r²SCAN predicts that ε-Ag₃Sn has a distance from silver to the furthest atom in its first coordination sphere of 3.047 Å.

r²SCAN gives monoclinic Cu₂Au₂Ag in C2/c ((001) plane strained biaxially by +1.5%) a distance from silver to the furthest atom in its first coordination sphere of 2.904 Å and a (001) out-of-plane strain of -1.734 %.

PBEsol predicts that orthorhombic Y₃Au₃Ag₃Al₂Ga in Imm2 (under uniaxial strain of +3.6% in the [001] direction) has a distance from silver to the furthest atom in its first coordination sphere of 3.754 Å and an average lateral strain of -1.529 %.

r²SCAN predicts that orthorhombic Cs₂AgAs in Cmcm ((001) plane strained biaxially by +1.5%) has a distance from silver to the furthest atom in its first coordination sphere of 2.546 Å and a (001) out-of-plane strain of -1.340 %.

r²SCAN gives AgSn2Te3 in Immm (+3% uniaxial strain along [010]) a distance from silver to the furthest atom in its first coordination sphere of 3.171 Å and an average lateral strain of -0.551 %.

r²SCAN gives orthorhombic Cs₂AgAuTiS₄ in C222 a distance from silver to the furthest atom in its first coordination sphere of 2.565 Å.

r²SCAN predicts that MgAg2Al2 in C2/m (+2.4% biaxial strain in the (001) plane) has a distance from silver to the furthest atom in its first coordination sphere of 3.166 Å.

r²SCAN predicts that Ag2GaBSSe3 in P1 (+1% biaxial strain in the (001) plane) has a distance from silver to the furthest atom in its first coordination sphere of 2.800 Å and a (001) out-of-plane strain of -1.529 %.

r²SCAN gives monoclinic SrAgO₂ in C2/m (under uniaxial strain of -1.2% in the [001] direction) a distance from silver to the furthest atom in its first coordination sphere of 2.089 Å and an average lateral strain of 0.322 %.

PBEsol predicts that monoclinic AgF₂ in P2₁/c ((001) plane strained biaxially by +0.5%) has a distance from silver to the furthest atom in its first coordination sphere of 2.087 Å and a (001) out-of-plane strain of -0.948 %.

HSE06+D3 predicts that AgHS in Aem2 has a distance from silver to the furthest atom in its first coordination sphere of 2.369 Å.

r²SCAN gives AcAg2BS4 in I222 a distance from silver to the furthest atom in its first coordination sphere of 2.593 Å.

r²SCAN gives orthorhombic NiAg₅ in Cmmm ((001) plane strained biaxially by +0.75%) a distance from silver to the furthest atom in its first coordination sphere of 2.970 Å and a (001) out-of-plane strain of -1.163 %.

HSE06 predicts that monoclinic Ag₂CdSiSe₃Te in Cm ((100) plane strained biaxially by -3%) has a distance from silver to the furthest atom in its first coordination sphere of 2.806 Å and a (100) out-of-plane strain of 2.770 %.

r²SCAN predicts that BaAgZn2Ga in Imm2 has a distance from silver to the furthest atom in its first coordination sphere of 2.670 Å.

r²SCAN predicts that orthorhombic Au₄AgSn₃ in Pmm2 has a distance from silver to the furthest atom in its first coordination sphere of 2.836 Å.